Within SevenNet-0 (machine-learned potential), the (100) surface of Na2AgPO4 (I-42m) (4.8 Å film) is found to have a surface energy of 0.36 J/m2.

Within HISS, orthorhombic Nb-W-Mo compound NbW2Mo (0 1 0) (Immm) (d_slab = 4.5 Å) (remark: doubtful: it includes the strain energy of another functional's geometry) is found to have a surface energy of 3.52 J/m2.

triclinic Cs3Te2Se2 (1 1 0) (P-1) (d_slab = 4.4 Å) was studied in PBEsol, where its surface energy equals 0.16 J/m2.

The (10-10) surface of TiNiSi (P-62m) (15.7 Å film) was studied in HSE06 (remark: doubtful: it includes the strain energy of another functional's geometry), where its surface energy equals 2.78 J/m2.

A (11-20) slab of hexagonal Y2CuAs2 (yttrium copper arsenide) (P6_3/mmc) (d_slab = 6.1 Å) was studied in LDA (remark: doubtful: it includes the strain energy of another functional's geometry), where its surface energy equals 1.58 J/m2.

Within PET-MAD-S 1.6 (machine-learned potential), tetragonal Mg-Zr-Ti compound Mg2Zr2Ti (1 1 0) (I4/mmm) (d_slab = 4.3 Å) is found to have a surface energy of 1.31 J/m2.

orthorhombic CaMnOS (1 0 0) (Cmc2_1) (d_slab = 7.5 Å) was studied in PET-OMat-S (machine-learned potential) (remark: not the ground state; doubtful: the cells may differ in a second way, such as a distortion that only some of them made, so their differences needn't come from the stated change), where its surface energy equals 0.59 J/m2.

A (0 1 0) slab of monoclinic La2PtSi2 (lanthanum platinum silicide) (C2/m) (d_slab = 6.4 Å) was studied in HSE06 (remark: doubtful: it includes the strain energy of another functional's geometry), where its surface energy equals 1.39 J/m2.

Within HISS+SOC, the (101) surface of MgLa2N2 (I4/mmm) (10.8 Å film) (remark: doubtful: it includes the strain energy of another functional's geometry) is found to have a surface energy of 1.14 J/m2.

Within r2SCAN, a (11-20) slab of rhombohedral Sc2BiSe (scandium bismuth selenide) (R3m) (d_slab = 7.8 Å) is found to have a surface energy of 0.82 J/m2.

Within HSE06, monoclinic Ba2ZnNAs (0 1 0) (P2_1/m) (d_slab = 6.2 Å) is found to have a surface energy of 0.84 J/m2.

A (1 0 0) slab of tetragonal Pt4Si (platinum silicide) (P4/nmm) (d_slab = 5.9 Å) was studied in r2SCAN, where its surface energy equals 1.87 J/m2.

Within HISS, tetragonal V-Co-Ni compound V3CoNi2 (1 0 1) (P4/mmm) (d_slab = 9.8 Å) (remark: doubtful: it includes the strain energy of another functional's geometry) is found to have a surface energy of 3.26 J/m2.

Within HISS, the (110) surface of Pb3SnSe3Te (P4mm) (9.4 Å film) (remark: doubtful: it includes the strain energy of another functional's geometry) is found to have a surface energy of 0.22 J/m2.

orthorhombic Y3GeC (1 0 0) (Cmcm) (d_slab = 7.4 Å) was studied in mBEEF (remark: doubtful: it includes the strain energy of another functional's geometry), where its surface energy equals 1.16 J/m2.

A (0 0 1) slab of orthorhombic NiHfAs2 (nickel hafnium arsenide) (Pnma) (d_slab = 13.0 Å) was studied in SevenNet-0 (machine-learned potential), where its surface energy equals 1.00 J/m2.

Within HSE06, monoclinic Fe-Ir compound FeIr2 (0 0 1) (C2/m) (d_slab = 12.1 Å) (remark: not the ground state; doubtful: it includes the strain energy of another functional's geometry) is found to have a surface energy of 2.86 J/m2.

Within PBEsol, a (11-20) slab of rhombohedral LiDySe2 (lithium dysprosium selenide) (R-3m) (d_slab = 4.0 Å) is found to have a surface energy of 0.68 J/m2.

The (110) surface of HfIrCoIn (F-43m) (4.5 Å film) was studied in LDA (remark: doubtful: it includes the strain energy of another functional's geometry), where its surface energy equals 1.81 J/m2.

Within PBEsol, the (0001) surface of Ti3Mo2 (R-3m) (4.6 Å film) is found to have a surface energy of 2.36 J/m2.

tetragonal Pd-Al compound Pd2Al (1 0 1) (I4/mmm) (d_slab = 14.1 Å) was studied in r2SCAN+rVV10, where its surface energy equals 2.10 J/m2.

Within AM05, the (10-10) surface of BaLa2Se3 (P-3m1) (3.8 Å film) (remark: doubtful: it includes the strain energy of another functional's geometry) is found to have a surface energy of 1.06 J/m2.

A (11-20) slab of trigonal BaV2F6 (barium vanadium fluoride) (P-31m) (d_slab = 5.5 Å) was studied in HSE06 (remark: not the ground state), where its surface energy equals 0.58 J/m2.

The (110) surface of Ca5Zn4Ga (P4/mmm) (10.2 Å film) was studied in r2SCAN+SOC (remark: doubtful: it includes the strain energy of another functional's geometry), where its surface energy equals 0.73 J/m2.